Simulation summary

| formula | space group | case | functional | remark | result | experimental value |
|---|---|---|---|---|---|---|
| BaCu2Ir | R-3m | same cell size and shape as BaNiCu2 | r²SCAN | - | DOS within ~0.2 eV of EF 0.536 states/eV per atom; average vF 4.166 10⁵ m/s; Voigt–Reuss–Hill shear modulus 27.58 GPa; E_VRH 75.56 GPa; elastic stiffness coefficient c11 224.8 GPa; elastic stiffness coefficient c12 112.8 GPa | - |
| Ag4F2Se | P2_1/m | - | HSE | doubtful: it includes the strain energy of another functional's geometry | formation energy -0.65 eV/atom | - |
| ordered ZrIrGa0.5Al0.5 | P-6m2 | - | LDA | doubtful: it includes the strain energy of another functional's geometry | formation energy -0.77 eV/atom | - |
| Co2Pt2Ni3Al7 | P4/mmm | +1% biaxial strain in the (001) plane | GGA-PBEsol | - | DOS within ~0.4 eV of EF 0.472 states/eV per atom; strain energy 1.085 meV/atom; half-trace of the in-plane stress tensor (compression negative) 0.976 GPa | - |
| LuYAsSb | R3m | - | MACE-MPA-0 (machine-learned potential) | - | formation energy -1.28 eV/atom | - |
| Ba2PtAl | R3m | - | r²SCAN | - | formation energy -0.66 eV/atom | - |
| SbAl4N2As3 | I-4m2 | - | GGA-PBEsol | - | atomic volume 17.6 Å³/atom | - |
| ordered In1.25Ga0.75NAs | R3m | - | GGA-PBEsol | - | formation energy 0.03 eV/atom | - |
| Co4FeSnZn2 | P4/mmm | - | MACE-MPA-0 (machine-learned potential) | - | lowest q = 0 optical phonon frequency ν_opt (minus sign if imaginary) 95.03 cm⁻¹ | - |
| Hf3TaP4 | P3m1 | - | GGA-PBEsol | - | atomic volume 17.2 Å³/atom | - |
| CdCu2GeTe4 | I-4 | under biaxial strain of -1.5% in the (001) plane | vdW-DF2 | - | strain energy 2.019 meV/atom; half-trace of the in-plane stress tensor (compression negative) -0.658 GPa | - |
| BaCuP2Sr | Cmc2_1 | under biaxial strain of +1% in the (001) plane | HSE | - | calculated band gap Eg 0.00 eV | - |
| ordered PbHgS0.5Se1.5 | P3m1 | - | r²SCAN | - | CBM effective mass 0.22 m0 | - |
| palmierite-type strontium orthovanadate | - | under biaxial strain of +3% in the (0001) plane | B1WC | - | calculated band gap Eg 5.16 eV | unstrained Sr3V2O8 (rhombohedral, R-3m): optical gap 3.85 eV (fundamental absorption boundary, optical absorption) |
| PbAs2O6 | P-31m | - | rSCAN | doubtful: it includes the strain energy of another functional's geometry | formation energy -1.46 eV/atom | - |
| CoPtTaZn | F-43m | - | PBEsol+DMFT | not the ground state | largest long-lived d-shell local moment in the paramagnetic state 1.184 μ_B; maximum equal-time d-shell moment 1.644 μ_B | - |